Im-3m Fe(110) on P21/c LaTaO4(100) | r²SCAN+rVV10 with HSE06 band edges (remark: this method failed a lab check: a barrier's change between two metals on one substrate) | electron injection barrier 0.211 eV | hole injection barrier 4.79 eV
Pm-3m K3OI(110) on F-43m InP(110) | r²SCAN+rVV10 with HSE06 band edges | valence band offset Ev(film) − Ev(substrate) 1.27 eV | conduction band offset Ec(film) − Ec(substrate) 2.24 eV
I4/mmm In(101) on Fm-3m InTe(111) | r²SCAN+rVV10 | interfacial work of separation 0.817 J m-2 | shortest interatomic distance across the interface 2.88 Å | contact potential across the interface -0.0802 eV
GaAs0.5625Sb0.4375/GaAs on GaAs(001) | HSE06 with spin–orbit coupling | conduction band offset Ec(second layer) − Ec(first layer) -0.151 eV | valence band offset Ev(first layer) − Ev(second layer) 0.590 eV | calculated bandgap of the first layer 0.866 eV | calculated bandgap of the second layer 1.30 eV
Pm-3m TiRu(100) on Pna21 BeSiN2(010) | r²SCAN+rVV10 | shortest interatomic distance across the interface 2.21 Å | interface dipole potential step ΔV 0.331 eV
Cr(110) on Y2SiO5(001) (X2 oxyorthosilicate structure) | r²SCAN+rVV10 with HSE06 band edges | electron injection barrier 2.60 eV
NbAs (103)/TiO (001) interface | r²SCAN+rVV10 | interfacial work of separation 2.14 J m-2 | shortest interatomic distance across the interface 2.31 Å | contact potential across the interface 2.04 eV
Mo3Ga (110)/AlTaO4 (010) interface | r²SCAN+rVV10 (remark: this method failed a lab check: work of separation) | interfacial work of separation 1.83 J m-2